Computed values

Crystal; Space group; Theory; Lowest q = 0 optical phonon frequency ν_opt (minus sign if imaginary) [1/cm]
Al2TeSe; P-6m2; rev-vdW-DF2; 20.63
N1 Ti2 Zr1; Cmmm, orthorhombic; PET-OMAD-S (machine-learned potential); 160.3
Cd1 Mg2 Se4 Zn1; Cm, monoclinic; PET-MAD-S 1.6 (machine-learned potential); 47.45
Fe3 Re5; Cmmm, orthorhombic; r²SCAN; 83.45
Al3 Hf2 Ru1; P63/mmc, hexagonal; HSE06; 71.62
I6 Mg1 Sr2; C2/m, monoclinic; rev-vdW-DF2; 14.92
Al1 Ge1 Mo1; I4mm, tetragonal; HSE06; 212.0
orthorhombic silicon diselenide; -; LDA; 49.27